{"formula": "MoSnS4", "sg": "P-6m2, #187", "case": "uniaxial [0001] strain of +4.5%", "xc": "r2SCAN+rVV10", "atomic volume [Å³ per atom]": 21.0}
{"formula": "Ga3In2N5", "sg": "R3m, #160", "xc": "DFT (PBE)", "ρ_calc [g cm⁻³]": 6.273, "mean nearest-neighbour (NN) spacing [Å]": 2.000, "lattice parameter along the a axis [Å]": 3.357, "cell length c [Å]": 41.41, "average nearest-neighbor distance at the 4-coordinate N site [Å]": 2.063}
{"formula": "ThHf2O6", "sg": "C2/m", "xc": "rVV10", "remark": "doubtful: it includes the strain energy of another functional's geometry", "heat of formation [eV per atom]": -3.84}
{"formula": "CdI2-type PtSe2", "case": "+2% biaxial (0001) strain at constant perpendicular cell length", "xc": "PBE+D3(BJ)", "lowest zone-center optical phonon frequency (negative if imaginary) [cm-1]": 153.5}
{"formula": "Ga4SeS3", "case": "sheet, +0.8% uniaxial strain in its plane, at right angles to a shortest lattice vector", "xc": "DFT (LDA)", "E_strain [meV per atom]": 0.342, "uniaxial membrane stress (negative in compression) [N/m]": 0.621}
{"formula": "Pd3Ti3GeSi2", "sg": "P-62m, #189", "xc": "DFT (PBE)", "D(E) averaged from about 0.2 eV below to about 0.2 eV above EF [states/eV per atom]": 0.544}
{"formula": "RuCu3", "sg": "R-3m", "xc": "PET-OMat-S (machine-learned potential)", "remark": "without LO-TO splitting", "highest-frequency Γ mode without LO–TO splitting [cm-1]": 246}
{"formula": "NbO2", "case": "2D sheet, uniaxial strain εxx = -1.6%, x ∥ shortest lattice vector", "xc": "PW91", "remark": "doubtful: the cells may differ in a second way, such as a distortion that only some of them made, so their differences needn't come from the stated change", "D(E) averaged from about 0.2 eV below to about 0.2 eV above EF [states/eV per atom]": 0.519}